Computed values

When monoclinic Tl2KSbF6 (#14) is calculated with r2SCAN, the EFG tensor eigenvalue V_zz for Sb is -2.22 ×10²¹ V/m², the η_Q(Sb) is 0.43, the magnitude of the Sb quadrupole coupling constant is 29.1 MHz and the highest Sb NQR frequency is 8.45 MHz.
We ran r2SCAN on orthorhombic Al5Pd4Sr2 (#62) and found that its mean Bader effective charge Q_B of Sr is 1.37 e, its mean Bader effective charge Q_B of Pd is -2.29 e and its mean Bader effective charge Q_B of Al is 1.28 e.
When tetragonal DyOI (#129) is calculated with r²SCAN+rVV10, the shortest Dy–O bond length is 2.24 angstrom and the shortest Dy–I bond length is 3.34 angstrom.
When orthorhombic NiLi2Cl4 (#65) is calculated with r²SCAN+U, the electron effective mass along the c axis is 1.9 m₀ and the effective mass of electrons along the crystallographic a axis is 5.8 m₀.
When hexagonal CoTe (#194) is calculated with r²SCAN+SOC, the orbital moment per Co atom (M ∥ a) is 0.098 μB and the orbital magnetic moment of cobalt with spins along [120] is 0.082 μB.
We ran r²SCAN+rVV10 on monoclinic MgCuKSe2 (#13) and found that its calculated electronic band gap is 2.40 eV.
When cubic Fe21Mo2B6 (#225) is calculated with r2SCAN, the calculated electronic band gap is 0.00 eV.
When tetragonal CuPd14W (#123) is calculated with r2SCAN, the C_abs/V of a small sphere in water (400–700 nm) is 13 μm²/μm³ and the C_abs/V of a small sphere in water (700–1350 nm) is 2.6 μm²/μm³.
We ran r2SCAN on monoclinic Zn2Ag3Cu3 (#6) and found that its Bader volume averaged over Cu sites is 12.9 Å³, its Bader volume averaged over Ag sites is 16.6 Å³ and its Bader volume averaged over Zn sites is 12.6 Å³.
We ran r2SCAN on tetragonal Al4InSc5 (#123) and found that its stiffness coefficient c11 is 98.6 GPa, its stiffness coefficient c12 is 66.9 GPa, its stiffness coefficient c13 is 73.9 GPa, its stiffness coefficient c33 is 88.9 GPa, its stiffness coefficient c44 is 88.3 GPa and its stiffness coefficient c66 is 91.3 GPa.
We ran HSE06 on triclinic Ni2HTeO6 (#1) and found that its size of the largest magnetic moment inside any nickel atomic sphere is 1.70 μB.
When rhombohedral Au4RhBa8 (#166) is calculated with r2SCAN, the stiffness coefficient c11 is 27.0 GPa, the stiffness coefficient c12 is 12.2 GPa, the stiffness coefficient c13 is 13.0 GPa, the stiffness coefficient c33 is 26.6 GPa, the stiffness coefficient c44 is 9.6 GPa and the stiffness coefficient c14 is -1.2 GPa.